K4WO4Te (space group Cm)
functional: r2SCAN+rVV10
density: 2.94 g/cm3
formation energy with respect to competing phases: 99 meV atom⁻¹
E$_{coh}$ per atom: 4.53 eV per atom